Simulation summary

InGaSeTe(100) surface in C2, monoclinic, film thickness 8.4 Å by HSE06@PBE -> calculated lowest direct band-gap energy E_dir 1.608 eV